DFT results

Compound; System; Functional; Remark; Result
Mg substituting for In near the a-HfO₂/a-In₃GaZn₂O₈ interface; 1.1 Å into the amorphous In3GaZn2O8 from interface 2, at a site bonded to 6 O, Fermi level at the VBM of amorphous In3GaZn2O8, against hcp Mg and tetragonal In; DFT-HSE06; "one site in one model; a hybrid's energy for a metal is a doubtful reference; not checked against measurements"; formation energy of the defect with charge q = -1 0.45 eV
H adatom on Mo(110) precovered with 10.7 CO per nm²; 1.12 nm² cell; RPBE//rev-vdW-DF2; the same calculation in rev-vdW-DF2 missed its lab check on clean surfaces; "formation energy with H₂(g) as the reference state -0.29 eV; ΔΔE_ads vs. clean surface (positive = weaker binding) 0.29 eV"
F_i in a-In-Ga-Zn-O (In:Ga:Zn = 2:1:1); at a site where it rests at charge -1 as a fluoride ion, with F bonded to In at 2.22 Å, In at 2.23 Å, Fermi level at the conduction band minimum, against ½F2; HSE06 (relaxed in HSE06); "a learned potential made the glass; not checked against measurements; one site in one model"; formation energy at charge -1 -3.13 eV
a Si vacancy near the interface of Hf0.5Zr0.5O2/SiO2 on Si(001); 7.2 Å into the Si from interface 1, the upper (001) face of Si against SiO2, at a site bonded to 4 Si, Fermi level at the VBM of Si, against Si; HISS; "one site in one model; a nearby site is lower; a lower state of another sort isn't counted; not checked against measurements"; "formation energy of the defect with charge q = +2 4.24 eV; formation energy of the defect with charge q = +1 4.22 eV; formation energy of the defect with charge q = 0 4.78 eV"
cyclo[C(CHCO)CHCHCHCH] adsorbed on Rh(100); -; rev-vdW-DF2; this method missed its lab check; ΔE_form with H₂O, CH₄ and H₂ gases as the energy reference 5.72 eV
CH₃CCH₂/Ni₂Al₃(10-11) (Al-terminated); -; optB88-vdW//rev-vdW-DF2; the same calculation in rev-vdW-DF2 missed its lab check; ΔE_form (ref. CH₄(g) and H₂(g)) 2.05 eV
HfO₂/GaAs(110) interface with a nearby oxygen vacancy; 5.4 Å into the amorphous HfO2 from interface 1, the upper (110) face of GaAs against HfO2, at a site bonded to 3 Hf, Fermi level at the VBM of GaAs, against O2 molecules; DFT-HSE06; "one site in one model; not checked against measurements"; "formation energy of the defect with charge q = +1 5.42 eV; formation energy of the defect with charge q = 0 6.48 eV"
chlorine interstitial defect in a-In-Ga-O, In/Ga = 2/1; at a site where it rests at charge -1 as a chloride ion, with Cl bonded to Ga at 2.28 Å, In at 2.78 Å, In at 2.86 Å, Fermi level at the conduction band minimum, against ½Cl2; DD-PBE0; "a learned potential made the glass; not checked against measurements; one site in one model"; formation energy at charge -1 -0.57 eV
MoCp2 adsorbed on Si-terminated hexagonal MoSi2(10-11); -; rev-vdW-DF2; "this method missed its lab check; the surface itself rearranges"; formation energy referenced to solid Mo and gas-phase CH₄ and H₂ 9.54 eV
an O vacancy near the interface of amorphous La2O3 on amorphous HfO2; 4.3 Å into the amorphous HfO2 from interface 1, at a site bonded to 3 Hf, Fermi level at the VBM of amorphous La2O3, against O2 molecules; HISS; "one site in one model; a nearby site is lower; a lower state of another sort isn't counted; includes a wider rearrangement of the stack; a lower structure may be missing; not checked against measurements"; formation energy of the defect with charge q = +2 0.46 eV
interstitial F near the interface of amorphous HfO2 on amorphous InGaZn4O7; 1.9 Å into the amorphous HfO2 from interface 1, bonded to 3 Hf at charge +1, bonded to 4 Hf at charge -1, Fermi level at the VBM of amorphous InGaZn4O7, against F2 molecules; HISS; "one site in one model; includes a wider rearrangement of the stack; the defect moves or rebonds away from this site; not checked against measurements"; formation energy of the defect with charge q = +1 -3.69 eV
O interstitial near the amorphous Al₂O₃/amorphous InGa₃Zn₂O₈ interface; 0.8 Å into the amorphous InGa3Zn2O8 from interface 1, bonded to 1 O + 1 Zn at charge +1, bonded to 1 Al + 1 Ga + 1 Zn at charge -2, Fermi level at the VBM of amorphous InGa3Zn2O8, against O2 molecules; DFT-r2SCAN; "one site in one model; includes a wider rearrangement of the stack; the defect moves or rebonds away from this site; not converged with the cell's size; its depth differs with its charge; not checked against measurements"; formation energy of the defect with charge q = -2 3.04 eV
CH₃C(C)(CH₃)NH₂_ads on tungsten (110); -; RPBE//rev-vdW-DF2; the same calculation in rev-vdW-DF2 missed its lab check; ΔE_form with CH₄, NH₃ and H₂ gases as the energy reference 3.02 eV
atomic Si adsorbed on Al/Cu-terminated θ-CuAl2(101); -; rev-vdW-DF2; this method missed its lab check; ΔE_form (ref. SiH₄(g) and H₂(g)) -0.05 eV
Ga at the Si site near the SiO₂-on-Al₀.₂₅Ga₀.₇₅N polar-face interfaces; 3.7 Å into the amorphous SiO2 from interface 1, the metal face, (0001), of Al0.25Ga0.75N against SiO2, at a site bonded to 4 O, Fermi level at the VBM of Al0.25Ga0.75N, against α-Ga and Si; HISS; "one site in one model; a hybrid's energy for a metal is a doubtful reference; not checked against measurements"; formation energy of the defect with charge q = -1 6.48 eV
near-interface Sb_Si in the SiO₂/Si₃N₄ system; 1.3 Å into the amorphous SiO2 from interface 2, at a site bonded to 1 N + 3 O, Fermi level at the VBM of amorphous Si3N4, against rhombohedral Sb and Si; HISS; "one site in one model; not checked against measurements"; "formation energy of the defect with charge q = +1 4.98 eV; formation energy of the defect with charge q = 0 5.72 eV; formation energy of the defect with charge q = -1 7.23 eV"